First-principles data

PBEsol run on tetragonal CuMn2Se4 [I41/amd, No. 141], cobalt incorporated on the manganese sublattice, 1 in 8 finished: DOS within ~0.4 eV of E_F = 0.599 states/eV per atom, spin polarization near E_F = -33.25 %, cell spin magnetic moment = 17.78 μ_B, highest spin magnetic moment among all atomic sites = 2.593 μ_B
SG4 run on tetragonal BaIrGe3 [I4mm, No. 107], arsenic incorporated on the germanium sublattice (4-fold site), 1 in 15 finished: DOS within ~0.4 eV of E_F = 0.354 states/eV per atom
r2SCAN+SOC run on orthorhombic Ni2InSn [Pmm2, No. 25], neutral tin-on-indium antisite (next to 1 In, 6 Ni and 2 Sn), 24-atom cell finished: DOS within ~0.4 eV of E_F = 0.492 states/eV per atom
rev-vdW-DF2 run on orthorhombic AuAl [Pnma, No. 62], silver incorporated on the gold sublattice, 25% Ag (remark: doubtful: the cells may differ in a second way, such as a distortion that only some of them made, so their differences needn't come from the stated change) finished: DOS within ~0.4 eV of E_F = 0.236 states/eV per atom
LDA run on CdI2-type HfTe2 (remark: doubtful) finished: DOS within ~0.4 eV of E_F = 0.270 states/eV per atom
OFR2 run on tetragonal CaPtGa6 [P4/mmm, No. 123] finished: DOS within ~0.4 eV of E_F = 0.287 states/eV per atom
optPBE-vdW run on tetragonal Pd2AuSn [P4/mmm, No. 123], neutral palladium-on-tin antisite, 32-atom cell finished: DOS within ~0.4 eV of E_F = 0.439 states/eV per atom
PBEsol run on tetragonal ScTi2InC [P4/mmm, No. 123] finished: DOS within ~0.4 eV of E_F = 0.666 states/eV per atom